Calculations on KMnO2 [P2/c, #13] with MACE-MPA-0 (machine-learned potential) yield a volume of 13.9 Å³ per atom.

With PBEsol, we obtain for AlLi2Se4Tl [I-4, #82] (ε_biax = -2% in the (001) plane) an energy relative to the unstrained cell of 2.127 meV/atom and a mean in-plane stress, positive in tension of -0.707 GPa.

With HSE06, we obtain for As2La2O2PdZn [P-4m2, #115] a volume of 18.8 Å³ per atom.

Calculations on O8P2SrTi [P-3, #147] with PBEsol (remark: doubtful) yield an electron effective mass of 2.22 electron masses.

With PBEsol, we obtain for CsCaCO3F [P-6m2] a static dielectric constant of 9.7.

Calculations on Pb2Sb2O4BrCl [Amm2] (+1.6% uniaxial strain along [001], other dimensions held) with r2SCAN yield a static dielectric constant of 29.1.

With HSEsol+SOC, we obtain for GaGeLa2Si2 [P-6m2, #187] (fixed La2GaAl2Ge cell) a density of states within about 0.2 eV of the Fermi level of 0.515 states/eV per atom.

With PBEsol, we obtain for B4YZr [P6/mmm, #191] an elastic constant C33 of 393.2 GPa, an elastic constant C44 of 213.2 GPa, a Poisson's ratio (Hill average) of 0.133, a longitudinal speed of sound in a polycrystal of 9.174 km/s, a transverse speed of sound in a polycrystal of 5.969 km/s and an elastic Debye temperature of 879.1 K.

With HISS, we obtain for Ge4PbSeTe4 [I4/mmm, #139] an electron effective mass of 0.08 electron masses.

Calculations on HfO6Sn2 [P-31m, #162] (ε_[0001] = +2.4%, uniaxial) with PBEsol yield a static dielectric constant of 17.9.

Calculations on H4Na4PdPt [Cmmm, #65] with LDA yield a density of states within about 0.2 eV of the Fermi level of 0.072 states/eV per atom.

With PBEsol, we obtain for AuLa2PtZn4 [Amm2, #38] a density of states within about 0.2 eV of the Fermi level of 0.572 states/eV per atom, a shear modulus (Hill average) of 30.32 GPa, a Young's modulus (Hill average) of 81.74 GPa, a Poisson's ratio (Hill average) of 0.348, a longitudinal speed of sound in a polycrystal of 3.621 km/s and a transverse speed of sound in a polycrystal of 1.749 km/s.